DFT results

formula; space group; case; method; result
hexagonal Al₂BFe₆; P6̄2m, #189; neutral N interstitial (Nᵢ), 27-atom cell; PBEsol; "DOS within ~0.4 eV of EF 0.723 states/eV per atom; spin polarization near EF -33.68 %; net spin magnetic moment per cell 35.62 μ_B; largest local spin magnetic moment μ_spin 2.280 μ_B"
hexagonal Cu₃La₂Si; P6₃/mmc, #194; neutral Si monovacancy (V(Si)), 36-atom cell; r2SCAN; "mean outward NN displacement Δr around the defect 0.018 angstrom; largest displacement of a host atom 0.094 angstrom"